Calculated properties

## bare TiN(100) against amorphous Al2O3 terminated by 7.2 OH per nm², initial uptake of tetrakis(dimethylamido)molybdenum after the inhibitor aniline (100 Pa; a full layer wherever it stays), precursor at 10 Pa
transition-state theory on rev-vdW-DF2//r²SCAN+rVV10 (no better than guessing on published processes) results
remark: this method missed its lab check on sticking probabilities; first steps on ideal surfaces, not a film's selectivity; one patch of a glass that a learned potential made; the slab has a lower form; this approach missed its lab check on selectivity; uptake on TiN(100) is rough
log10 of the uptake rate on TiN(100) over that on Al2O3 (150 °C): -56.9
log10 of the uptake rate on TiN(100) over that on Al2O3 (250 °C): -47.4
log10 of the uptake rate on TiN(100) over that on Al2O3 (350 °C): -40.1